Calculated properties

Task: estimate the r²SCAN result for SrTm2O4 in Pnma, #62 (600 K).
Answer: 50% thermal conductivity accumulation frequency at 100 nm grain size 76 cm⁻¹ and 90% thermal conductivity accumulation frequency at 100 nm grain size 162 cm⁻¹

Task: estimate the r²SCAN result for Ag2Ga2SeS3 in C2, #5 (remark: signs depend on the cell's orientation).
Answer: nonlinear optical coefficient d23 18.3 pm/V, nonlinear optical coefficient d14 13.5 pm/V, nonlinear optical coefficient d16 -11.8 pm/V and nonlinear optical coefficient d22 3.92 pm/V

Q: What does r2SCAN+SOC give for Mg6Sn2Si in Immm, #71 (remark: The undoped crystal's own electrons and holes change the coefficient by 10 μV/K or more up to 10¹⁸ per cm³ at 300 K, up to 10¹⁹ at 600 K and up to 10²⁰ at 900 K, and the second set's often at heavier doping and lower temperature too. Those values, of which some even have their sign reversed, hang on the gap, and on giving electrons and holes the same relaxation time. r2SCAN usually makes a gap too narrow. HSE06 gives these bands a gap of 0.26 eV)?
A: The Seebeck coefficient S (undoped, DOS scattering, 300 K) is 76 μV/K, the Seebeck coefficient S (undoped, DOS scattering, 600 K) is 17 μV/K and the Seebeck coefficient S (undoped, DOS scattering, 900 K) is -16 μV/K.

Q: What does r2SCAN+SOC give for Cd4TeSe3 in P-43m, #215 (remark: The undoped crystal's own electrons and holes change the coefficient by 10 μV/K or more up to 10¹⁸ per cm³ at 900 K, and the second set's often at heavier doping and lower temperature too. Those values hang on the gap, and on giving electrons and holes the same relaxation time. r2SCAN usually makes a gap too narrow. HSE06 gives these bands a gap of 1.21 eV)?
A: The relaxation-time-normalized electrical conductivity of the undoped crystal at 600 K is 0.0014 ×10¹⁸ per Ω m s and the relaxation-time-normalized electrical conductivity of the undoped crystal at 900 K is 0.036 ×10¹⁸ per Ω m s.